orthorhombic intermetallic Zn<sub>5</sub>GaAl<sub>2</sub> (Pbam) by r2SCAN meta-GGA => unscreened plasma energy of free electrons 10.98 eV, least unscreened plasma energy over polarisations 10.46 eV, lowest plasmon 13.69 eV, plasmonic quality −ε1/ε2 at 633 nm 1.1, sunlight absorbed by an opaque piece 11 %, daylight through a 10 nm film 12 %
tetragonal Hg<sub>3</sub>CdS<sub>4</sub> (mercury cadmium sulfide) (I-42m) by r²SCAN+rVV10 => gap slope with pressure 24.3 meV/GPa, calculated gap slope with log volume -1.51 eV, calculated least direct gap slope with log volume -1.51 eV, hydrostatic bulk modulus 62.2 GPa
orthorhombic intermetallic Y<sub>4</sub>Pd<sub>3</sub>Pt (Pmm2) by r2SCAN meta-GGA => calculated band gap 0.00 eV
tetragonal BaCuFSe (P4/nmm) by r2SCAN meta-GGA => gap slope with pressure -8.3 meV/GPa, calculated gap slope with log volume 0.50 eV, calculated least direct gap slope with log volume 0.50 eV, hydrostatic bulk modulus 59.9 GPa